At the EAM (force field) level, Co3PdNi4 (Pmm2) shows a minimum optical phonon frequency ω_min at the Γ point (imaginary modes negative) of 63.29 cm⁻¹.
According to SevenNet-l3i5 (machine-learned potential), Ni9AuBi2 (P4/mmm) has a minimum optical phonon frequency ω_min at the Γ point (imaginary modes negative) of 57.00 cm⁻¹.
At the PET-OMat-S (machine-learned potential) level, Ti3VSi2N2 (P-3m1) shows a minimum optical phonon frequency ω_min at the Γ point (imaginary modes negative) of 70.27 cm⁻¹.
At the MACE-MPA-0 (machine-learned potential) level, Pb3CdSe4 (P4/mmm) shows a minimum optical phonon frequency ω_min at the Γ point (imaginary modes negative) of -50.65 cm⁻¹.
According to DFT-PBEsol, Sc3Zn (Pm-3m) has a minimum optical phonon frequency ω_min at the Γ point (imaginary modes negative) of 132.8 cm⁻¹.
At the DFT (r2SCAN) level, Y3Tl (Pm-3m) (+1.5% biaxial strain in the (111) plane) shows a minimum optical phonon frequency ω_min at the Γ point (imaginary modes negative) of 75.62 cm⁻¹.
At the PET-MAD-S 1.6 (machine-learned potential) level, W3MoO12 (I4mm) shows a minimum optical phonon frequency ω_min at the Γ point (imaginary modes negative) of -168.0 cm⁻¹.
According to DFT-PBEsol, Mg2IrRhZn4 (Amm2) has a minimum optical phonon frequency ω_min at the Γ point (imaginary modes negative) of 55.12 cm⁻¹.
At the rev-vdW-DF2 level, LiH2I (P2_1/m) shows a minimum optical phonon frequency ω_min at the Γ point (imaginary modes negative) of -98.27 cm⁻¹.
At the SevenNet-0 (machine-learned potential) level, Sn2BiTeSe3 (C2) shows a minimum optical phonon frequency ω_min at the Γ point (imaginary modes negative) of 22.67 cm⁻¹.
According to PET-OMat-S (machine-learned potential), CoAu4Ni2Cu (P4mm) has a minimum optical phonon frequency ω_min at the Γ point (imaginary modes negative) of 48.66 cm⁻¹.
According to PET-OMat-S (machine-learned potential), NiPtAl12 (P-1) has a minimum optical phonon frequency ω_min at the Γ point (imaginary modes negative) of 42.63 cm⁻¹.
According to DFT (r2SCAN), KLuTe2 (R-3m) has a minimum optical phonon frequency ω_min at the Γ point (imaginary modes negative) of 87.35 cm⁻¹.
At the DFT-PBEsol level, Sr3Ga2O6 (R-3c) shows a minimum optical phonon frequency ω_min at the Γ point (imaginary modes negative) of 67.36 cm⁻¹, an average high-frequency dielectric constant of 3.832, a zero-frequency electronic refractive index (directional average) of 1.957 and a double refraction (n_e − n_o) of -0.051.
According to SOGGA, SrLi2SiTe4 (I222) has a minimum optical phonon frequency ω_min at the Γ point (imaginary modes negative) of 45.67 cm⁻¹.
According to PBEsol+D3(BJ), antifluorite dimagnesium silicide (+0.8% uniaxial strain along [111]) has a minimum optical phonon frequency ω_min at the Γ point (imaginary modes negative) of 280.0 cm⁻¹.
At the DFT-PBEsol level, Zn2CdHgSe4 (I-42m) shows a minimum optical phonon frequency ω_min at the Γ point (imaginary modes negative) of 40.16 cm⁻¹.
At the DFT-PBEsol level, CoCuSb (F-43m) shows a minimum optical phonon frequency ω_min at the Γ point (imaginary modes negative) of 162.4 cm⁻¹.
According to DFT-PBEsol, plutonium(III) oxysulfide (P-3m1) (+1.6% uniaxial strain along [0001]) has a minimum optical phonon frequency ω_min at the Γ point (imaginary modes negative) of 78.95 cm⁻¹.
According to PET-OMat-S (machine-learned potential), PdAu5Ag4 (Cmmm) has a minimum optical phonon frequency ω_min at the Γ point (imaginary modes negative) of 47.44 cm⁻¹.
According to DFT-PBEsol, HgZn3S4 (P3m1) (+1% biaxial strain in the (0001) plane) has a minimum optical phonon frequency ω_min at the Γ point (imaginary modes negative) of 30.08 cm⁻¹.
At the PET-OMat-S (machine-learned potential) level, wurtzite InN (P63mc) shows a minimum optical phonon frequency ω_min at the Γ point (imaginary modes negative) of 87.54 cm⁻¹.
According to DFT-PBEsol, WCu2Al (P4/mmm) has a minimum optical phonon frequency ω_min at the Γ point (imaginary modes negative) of 131.6 cm⁻¹.
According to DFT-PBEsol, BaPb2Te3 (P-3m1) has a minimum optical phonon frequency ω_min at the Γ point (imaginary modes negative) of 41.31 cm⁻¹.
According to MACE-MPA-0 (machine-learned potential), Fe5Pt2 (C2/m) has a minimum optical phonon frequency ω_min at the Γ point (imaginary modes negative) of 86.10 cm⁻¹.
According to MACE-MPA-0 (machine-learned potential), Mo4SiGe (Pmc2_1) has a minimum optical phonon frequency ω_min at the Γ point (imaginary modes negative) of 66.65 cm⁻¹.
At the EAM (force field) level, MgPtAu6 (I4/mmm) shows a minimum optical phonon frequency ω_min at the Γ point (imaginary modes negative) of 57.75 cm⁻¹.
At the AM05 level, Co3GaC (Pm-3m) shows a minimum optical phonon frequency ω_min at the Γ point (imaginary modes negative) of 169.5 cm⁻¹.
At the r2SCAN+D3(BJ) level, C3H20N4S10 (Fmm2) (at 1.5 GPa) shows a minimum optical phonon frequency ω_min at the Γ point (imaginary modes negative) of 24.32 cm⁻¹.
According to DFT-PBEsol, L12 titanium trialuminide (Pm-3m) (-1% uniaxial strain along [110]) has a minimum optical phonon frequency ω_min at the Γ point (imaginary modes negative) of 262.7 cm⁻¹.
According to PET-MAD-S 1.6 (machine-learned potential), lithium aluminum diselenide (I4/mcm) has a minimum optical phonon frequency ω_min at the Γ point (imaginary modes negative) of -146.9 cm⁻¹.
According to hybrid DFT (HSE06), Zr6SnBi2 (P-62m) has a minimum optical phonon frequency ω_min at the Γ point (imaginary modes negative) of 70.48 cm⁻¹.